| formula | method | result |
|---|---|---|
| interstitial vanadium inside the layer in free-standing monolayer 2H-WS2 | r2SCAN+rVV10 | preferred charge state when the Fermi level lies at the middle of the band gap 0.00 e |
| Se-site Bi in free-standing 2H-WSe2 single layer | hybrid DFT (HSE06) | preferred charge state when the Fermi level lies at the middle of the band gap -1 e; most positive stable charge state 0.00 e; lowest accessible stable charge state q -1 e |
| Mo-site Al in free-standing 2H-MoTe2 single layer | r2SCAN+rVV10 | preferred charge state when the Fermi level lies at the middle of the band gap 0.00 e |